First-principles data

Sn_5 on single-layer MoSe2, minimum-energy piled-up or vertical arrangement by r²SCAN+rVV10 → r_min(Sn-Sn) within the cluster 2.82 Å, nearest-neighbor distance to a surface Se atom 3.06 Å, overall charge state of the cluster from Bader charge analysis 0.19 e, cluster-projected net spin moment, Hirshfeld scheme 0.0 Bohr magnetons, cluster adhesion energy referenced to the unrelaxed gas-phase cluster in its supported shape (positive means bound) 0.89 eV